First-principles data

When rhombohedral HfOS (hafnium oxysulfide) in R3m is calculated with GGA-PBE, the density is 7.79 g/cm³, the energy above competing phases is 124 meV/atom and the cohesive energy is 6.59 eV/atom.
We ran r²SCAN+D4 on C4H8O5S in Cm and found that its formation energy is -0.5 eV per atom.
When orthorhombic NaFeS$_{2}$ in I222 is calculated with r²SCAN, the magnetic moment is 0.0 μB per atom.
We ran HSE06 on tetragonal LiMn$_{2}$AsS in P4/nmm and found that its theoretical band gap is 1.8 eV.